First-principles data

[rev-vdW-DF2] acac* + NH3* → Hacac* + NH2* on Ru(0001), Hacac: acetylacetone (enol), acac: acetylacetonate (remark: not checked against measurements): ΔE of reaction with adsorbates at infinite separation = 0.41 eV
[optB88-vdW//r2SCAN+rVV10] amorphous SiO2 with 4.1 OH per 100 Å² of surface, reaction O-H* + MoCl5 → O-MoCl4* + HCl at a full inhibitor layer of ethanol (bound by EtOH + OH* → C2H5O* + H2O; 3.4 per nm²), 1.45 nm² periodic slab model (remark: not checked against measurements; one patch of a glass that a learned potential made; other bonds change too; the slab has a lower form): reaction energy before product desorption, relative to the separated reactants = 0.56 eV, ΔE_rxn (separated reactants → separated products) = -0.04 eV
[rev-vdW-DF2//r2SCAN+rVV10] fluorinated α-Al2O3 (0001) surface with an F coverage of 15.3 nm⁻², ligand transfer F* + AlCl(CH3)2 → CH3* + AlFCl(CH3), which hands CH3 to a top Al atom (originally bonded to 3 O and 3 F), in-plane supercell area: 1.37 nm2 (remark: not checked against measurements; a surface atom is also pulled from its site): final-state energy before desorption, relative to the separated reactants = 0.43 eV
[r2SCAN+rVV10] bare Mo(110), reaction MoCl5 → MoCl4* + Cl*, 1.12 nm² cell (remark: not checked against measurements): reaction energy before product desorption, relative to the separated reactants = -7.56 eV
[RPBE//rev-vdW-DF2] the reaction CH2C* → CHC* + H* on Ni-terminated δ-Ni2Si(100) (axes b < a < c) (remark: not checked against measurements): ΔE of reaction with adsorbates at infinite separation = 0.57 eV
[optB88-vdW//rev-vdW-DF2] bond cleavage in MoO(NH2)* yielding MoO(NH)* and H* on the Mo/N-terminated (001) facet of β-phase Mo2N (remark: this method puts whole depositions too far uphill): ΔE of reaction with adsorbates at infinite separation = 0.03 eV
[HSE06-D3(BJ)//r2SCAN+rVV10] a-Si3N4 surface bearing 4.3 NH2 groups and 4.3 NH groups per nm², reaction benzotriazole → C6H4N3* + H* (by N-H scission, opening one of the surface's Si-N bonds), 1.16 nm² periodic slab model (remark: not checked against measurements; its edge-sharing tetrahedra may be unusually reactive; one patch of a glass that a learned potential made; the slab has a lower form): reaction energy before product desorption, relative to the separated reactants = -0.79 eV
[optB88-vdW//rev-vdW-DF2] SiCH3* → CH3* + Si* on the Ni/Si-terminated NiSi(111) surface (remark: not checked against measurements): ΔE of reaction with adsorbates at infinite separation = -0.27 eV
[r2SCAN+rVV10//rev-vdW-DF2] the reaction AlBrI2* → AlBrI* + I* on Al-terminated Al3Ti(110) (remark: this method puts whole depositions too far uphill): ΔE of reaction with adsorbates at infinite separation = -0.03 eV
[optB88-vdW//r2SCAN+rVV10] bare W(110), reaction HfCl4 → HfCl3* + Cl* at a full inhibitor layer of 1,3-diisopropylimidazol-2-ylidene (bound by IiPr → C9H15N2* + ½ H2; 1.3 per nm²), less one molecule per cell,, 1.48 nm² cell (remark: not checked against measurements): reaction energy before product desorption, relative to the separated reactants = -2.42 eV
[r2SCAN+rVV10//rev-vdW-DF2] CH3C(CH)OH(ads) → CH3C(C)OH(ads) + H(ads) on the Ir(211) surface (remark: not checked against measurements): ΔE of reaction with adsorbates at infinite separation = -0.36 eV
[rev-vdW-DF2//r2SCAN+rVV10] Al(111) with 5.4 Cl/nm² on the terrace, etch step *AlCl + *Cl → AlCl2(g) (the Al is an adatom, and takes Cl from the terrace), in-plane supercell area: 1.10 nm2 (remark: not checked against measurements; another form of the site takes a further ligand with no barrier): energy of reaction to the adsorbed products, desorption energy not included = -0.43 eV